Calculations on Zr5Mo [C2/m] (+1.2% biaxial strain in the (001) plane) with r2SCAN+D3(BJ)-ATM yield a calculated energy gap of 0.00 eV.
With r2SCAN+rVV10, we obtain for Mn2N [Pnnm] a calculated energy gap of 0.00 eV.
With LAK, we obtain for Al6As5N [P31m] a calculated energy gap of 1.65 eV.
Calculations on lanthanum arsenate (LaAsO4) [I4_1/amd, No. 141] with HSE06 yield a calculated energy gap of 6.10 eV.